Simulation summary

optB88-vdW//rev-vdW-DF2 predicts that SiH₂Cl₂* dissociation into SiH₂Cl* and Cl* on Si-terminated Mo₃Si(110) with 5.9 preadsorbed I atoms per nm² (cell cross-section 1.35 nm^2) (remark: the same calculation in rev-vdW-DF2 missed its lab check on clean surfaces' barriers; the saddle has no imaginary mode on a rigid slab; the layer rearranges into a higher form than its reference, and a lower one may exist; DFT didn't follow the whole path; it binds differently on the clean surface) has a ΔE_TS relative to the clean surface (gas-phase reference for both) of 2.69 eV.
Experiment gives PdCu (Pm-3m) a = 2.988 Å (CsCl type). DFT-PBEsol gives PdCu in Pm3̄m a lattice constant a of 2.961 angstrom.
DFT (r2SCAN) gives a Si_{Hf}-Al_{Si} pair in hafnon (HfSiO₄) (C1 geometry, q = -2) a mean separation of the defect's aluminum atom from 4 neighbouring oxygen atoms of 1.731 angstrom and a total spin magnetic moment of 1 μ_B.
DFT (r2SCAN) predicts that the Al-F complex (substitutional Al and off-center substitutional F on two Ir sites) in Ir in Fm3̄m (108-site cell, d_pair = 4.41 Å, site-to-site distance 4.72 Å, 1 host neighbor in common, CN(F–Ir) = 3) (remark: this method missed its lab check on indium's pairs in Cu and Ag; may include binding to the vacancy beside F) has a binding energy of the complex (positive if association is favoured) of 0.072 eV.
r2SCAN+rVV10 predicts that one N2 molecule in amorphous MgAl2O4 (at one cell's bottleneck, in a ring of 3 Al, 2 Mg and 5 O atoms, centred 1.63 Å from the nearest atom of the undisturbed glass, closest contact N to O 2.28 Å) (remark: not checked against measurements; a learned potential made the glass; bonds of the glass change; a lower path may be missing; the gas is partly an ion, which semilocal DFT favours) has an energy barrier for diffusion along the easiest path through the glass (highest point minus lowest-energy site) of 2.93 eV.
rev-vdW-DF2 gives Ru(PF3)5 adsorbed on Ru(0001) precovered with 1.9 PF3 per nm² (1.59 nm² cell) (remark: this method missed its lab check on clean surfaces) an E_ads (negative if bound) of -0.64 eV and an adsorption energy relative to that on the clean surface (positive = destabilized) of -0.13 eV.
DFT-PBEsol predicts that Ga-Y codoped zincblende AlN with 4.17% and 4.17% of the cations replaced, respectively (zero stress, one Al₄₄Ga₂Y₂N₄₈ special quasirandom structure (SQS)) (remark: not checked against measurements) has an a of 4.417 angstrom.
HSE06-D3(BJ)//r2SCAN+rVV10 with a ωB97M-V cluster correction gives the etch step (*Ge)2GeI2 + I2(g) → (*Ge)GeI3 + *GeI (I2 breaking the Ge-Ge back bond; once the site has reacted with 1 HI) on Ge(111), with one H on each top Ge atom (1.25 nm² cell) (remark: not checked against measurements) a reactant adsorption energy before reaction (negative means binding) of -0.57 eV.